First-principles data

Task: estimate the PBE0-D3(BJ)/SMD//B3LYP-D4 result for the aqueous cleavage of the Ge-H bond of Ge(SiH3)(OH)2-H (a cluster model of SiGe) by OH⁻ (3 further explicit waters, etchant at 1 mol/L, associative path) (remark: this method missed its lab check; the change with temperature is unreliable; ωB97M-V's barriers for Ge and SiGe are far above those from measured etch rates).
Answer: log10 of the Eyring rate per bond in s⁻¹ (80 °C, 1 mol/L of etchant) -1.2

Q: What does r2SCAN-D4//ωB97X-D3(BJ) give for the gas-phase dissociative ionization e⁻ + AlMe2Br → AlMe2⁺ + Br + 2 e⁻ (remark: not checked against measurements)?
A: The thermochemical threshold energy at 0 K is 10.79 eV.

Task: estimate the scalar-relativistic LDA result for the Si + Fe system (two neutral atoms in free space) (lowest-energy state found, with respect to the isolated atoms) (remark: not checked against measurements).
Answer: interaction energy (1.8 Å apart) -3.325 eV and interaction energy (2 Å apart) -3.986 eV

Q: What does hybrid DFT (HSE06) give for Fe_Al in sapphire (Al₂O₃) (charge -2, spin 3/2, about C3 symmetry, nucleus: Fe with 6 O at 2.02 to 2.29 Å, part of the defect and with the most spin) (remark: transition-metal guests' couplings missed their lab check; the orbital term is left out, and may be large)?
A: The principal ⁵⁷Fe hyperfine value (smallest in size) is -14.4 MHz, the principal ⁵⁷Fe hyperfine value (middle in size) is -20.3 MHz, the principal ⁵⁷Fe hyperfine value (largest in size) is -20.3 MHz and the core-polarization part of the isotropic ⁵⁷Fe hyperfine coupling is -29.8 MHz.